ScGa2N3 [Amm2] by HSE06 → ρ 5.311 g/cm3, mean nearest-neighbour distance 1.981 Å, lattice constant a 4.532 Å, lattice constant b 3.442 Å, lattice constant c 18.15 Å, Ga-site bond length averaged over the 5 nearest neighbours 2.096 Å
Fe2CoMn3Ni2 [R3m] by PBEsol (remark: doubtful) → ρ 9.146 g/cm3, mean nearest-neighbour distance 2.415 Å, lattice constant a 2.436 Å, lattice constant c 47.99 Å, Mn-site bond length averaged over the 12 nearest neighbours 2.431 Å
NbS2 (niobium disulphide) [Pa-3] by r2SCAN+D3(BJ) → ρ 4.681 g/cm3, mean nearest-neighbour distance 2.484 Å, lattice constant a 6.062 Å, shortest Nb nearest-neighbor distance 2.484 Å; vs measured: NbS2 (rhombohedral, R3m): density 4.4 g/cm³ (298 K)
MoCo6Ti5 [Cmmm] by r²SCAN → ρ 7.139 g/cm3, mean nearest-neighbour distance 2.571 Å, lattice constant a 4.229 Å, lattice constant b 12.67 Å, lattice constant c 5.980 Å, Mo-site bond length averaged over the 14 nearest neighbours 2.764 Å
La2BiTe [Pmmn] by r²SCAN → ρ 7.160 g/cm3, mean nearest-neighbour distance 3.280 Å
NbMn2Te6 [C2/m] by rVV10 → ρ 6.625 g/cm3, mean nearest-neighbour distance 2.679 Å, lattice constant a 16.36 Å, lattice constant b 3.760 Å, lattice constant c 8.403 Å, conventional unit cell angle β 110.1 deg
Ta5Cr4 [I4/mmm] by r²SCAN → ρ 13.60 g/cm3, mean nearest-neighbour distance 2.624 Å, lattice constant a 9.373 Å, lattice constant c 3.094 Å, Cr-site bond length averaged over the 8 nearest neighbours 2.647 Å
Ti2RhAl5 [C2/m] by r²SCAN → ρ 4.507 g/cm3, mean nearest-neighbour distance 2.759 Å, lattice constant a 9.610 Å, lattice constant b 5.624 Å, lattice constant c 5.517 Å, conventional unit cell angle β 124.5 deg
TaNbRu2Ni4 [Pmm2] by r²SCAN → ρ 11.43 g/cm3, mean nearest-neighbour distance 2.582 Å, lattice constant a 3.665 Å, lattice constant b 3.767 Å, lattice constant c 7.482 Å, Ni-site bond length averaged over the 12 nearest neighbours 2.623 Å
Hf2Ir [I4/mcm] by r²SCAN → ρ 15.40 g/cm3, mean nearest-neighbour distance 2.770 Å, lattice constant a 6.424 Å, lattice constant c 5.740 Å, Hf-site bond length averaged over the 15 nearest neighbours 3.242 Å
Ga4Al2N5As [Cm] by r²SCAN → ρ 5.204 g/cm3, mean nearest-neighbour distance 1.970 Å, lattice constant a 12.26 Å, lattice constant b 3.294 Å, lattice constant c 7.822 Å, conventional unit cell angle β 105.0 deg
BaMg5Cd2 [Immm] by r²SCAN → ρ 3.697 g/cm3, mean nearest-neighbour distance 2.954 Å, lattice constant a 4.581 Å, lattice constant b 8.465 Å, lattice constant c 11.20 Å, Cd-site bond length averaged over the 7 nearest neighbours 2.939 Å